## first transition state in the aqueous cleavage of the Si-N bond of SiH(NH2)2-NHSiH3 (a cluster model of hydrogen-rich nitride or polysilazane) by HF with H3O⁺, 3 further explicit waters, etchant at 1 mol/L, its parts already together, associative path; at this point: Si-F forms and 4 H transfers
ωB97M-V/SMD//B3LYP-D4 results
Si-N Wiberg bond order (bond to the leaving group): 0.83
intrinsic atomic orbital charge on the central Si: 1.52 e
intrinsic atomic orbital charge on the leaving N: -1.18 e
Si-F Wiberg bond order (forming bond): 0.14

## the second intermediate in the aqueous cleavage of the Si-N bond of Si(NH2)2F-NHSiH3 (a cluster model of silicon nitride) by HF2⁻, 2 further explicit waters, etchant at 1 mol/L, associative path; at this point: adduct
ωB97M-V/SMD//B3LYP-D4 results
Si-N Wiberg bond order (bond to the leaving group): 0.77
intrinsic atomic orbital charge on the central Si: 1.85 e
intrinsic atomic orbital charge on the leaving N: -1.20 e

## TS1 (aqueous Si–N cleavage by HF2⁻, Si(NH2)3-N(CH3)SiH3 cluster model of SiCN), 3 further explicit waters, etchant at 1 mol/L, associative path; at this point: Si-F forms
ωB97M-V/SMD//B3LYP-D4 results
Si-N Wiberg bond order (bond to the leaving group): 0.73
intrinsic atomic orbital charge on the central Si: 1.73 e
intrinsic atomic orbital charge on the leaving N: -1.02 e
Si-F Wiberg bond order (forming bond): 0.17

## fifth transition state in the aqueous cleavage of the Si-N bond of Si(NHSiH3)(NH2)2-NHSiH3 (a cluster model of silicon nitride) by HF with H3O⁺, 3 further explicit waters, etchant at 1 mol/L, its parts already together, associative path; at this point: Si-N breaks
ωB97M-V/SMD//B3LYP-D4 results
Si-N Wiberg bond order (bond to the leaving group): 0.05
intrinsic atomic orbital charge on the central Si: 1.83 e
intrinsic atomic orbital charge on the leaving N: -1.03 e

## second transition state for NH3-assisted hydrolysis of the Si–N bond in the silicon nitride cluster model SiF3-NHSiH3 in aqueous solution, 3 further explicit waters, etchant at 1 mol/L, associative path; at this point: 2 H transfers
ωB97M-V/SMD//B3LYP-D4 results
Si-N Wiberg bond order (bond to the leaving group): 0.78
intrinsic atomic orbital charge on the central Si: 1.97 e
intrinsic atomic orbital charge on the leaving N: -1.20 e

## first transition state for Si-N bond cleavage in the silicon nitride cluster model Si(NHSiH3)F2-NHSiH3 by HF in water, 3 further explicit waters, etchant at 1 mol/L, associative path; at this point: Si-F forms and 2 H transfers
ωB97M-V/SMD//B3LYP-D4 results
Si-N Wiberg bond order (bond to the leaving group): 0.81
intrinsic atomic orbital charge on the central Si: 1.93 e
intrinsic atomic orbital charge on the leaving N: -1.20 e
Si-F Wiberg bond order (forming bond): 0.13

## fourth transition state in the aqueous cleavage of the Si-N bond of SiF3-NHSiH3 (a cluster model of silicon nitride) by OH⁻, 3 further explicit waters, etchant at 1 mol/L, associative path; at this point: Si-N breaks
ωB97M-V/SMD//B3LYP-D4 results
Si-N Wiberg bond order (bond to the leaving group): 0.25
intrinsic atomic orbital charge on the central Si: 1.98 e
intrinsic atomic orbital charge on the leaving N: -0.97 e

## first transition state for Si-N bond cleavage in the silicon nitride cluster model Si(NHSiH3)2(NH2)-NHSiH3 by H3PO4 in water, 3 further explicit waters, etchant at 1 mol/L, associative path; at this point: Si-O forms
ωB97M-V/SMD//B3LYP-D4 results
Si-N Wiberg bond order (bond to the leaving group): 0.77
intrinsic atomic orbital charge on the central Si: 1.73 e
intrinsic atomic orbital charge on the leaving N: -1.16 e
Si-O Wiberg bond order (forming bond): 0.21

## fifth transition state in the aqueous cleavage of the Si-N bond of Si(NHSiH3)2F-NHSiH3 (a cluster model of silicon nitride) by HF with HCl, 3 further explicit waters, etchant at 1 mol/L, its parts already together, associative path; at this point: 2 H transfers
ωB97M-V/SMD//B3LYP-D4 results
Si-N Wiberg bond order (bond to the leaving group): 0.44
intrinsic atomic orbital charge on the central Si: 1.81 e
intrinsic atomic orbital charge on the leaving N: -0.91 e

## fifth intermediate in the aqueous cleavage of the Si-N bond of Si(NH2)2F-NHSiH3 (a cluster model of silicon nitride) by water, 6 further explicit waters, in pure water, associative path; at this point: adduct
ωB97M-V/SMD//B3LYP-D4 results
Si-N Wiberg bond order (bond to the leaving group): 0.41
intrinsic atomic orbital charge on the central Si: 1.79 e
intrinsic atomic orbital charge on the leaving N: -0.94 e
Si-O Wiberg bond order (new bond): 0.87

## second transition state in the aqueous cleavage of the Si-N bond of Si(NH2)2(OH)-N(SiH3)2 (a cluster model of silicon nitride) by HF with H3O⁺, 3 further explicit waters, etchant at 1 mol/L, its parts already together, associative path; at this point: 2 H transfers
ωB97M-V/SMD//B3LYP-D4 results
Si-N Wiberg bond order (bond to the leaving group): 0.68
intrinsic atomic orbital charge on the central Si: 1.81 e
intrinsic atomic orbital charge on the leaving N: -1.34 e

## the fourth transition state in the aqueous cleavage of the Si-N bond of Si(OH)3-NH2 (a cluster model of silicon nitride) by water, 6 further explicit waters, in pure water, associative path; at this point: Si-N breaks
ωB97M-V/SMD//B3LYP-D4 results
Si-N Wiberg bond order (bond to the leaving group): 0.17
intrinsic atomic orbital charge on the central Si: 1.90 e
intrinsic atomic orbital charge on the leaving N: -0.82 e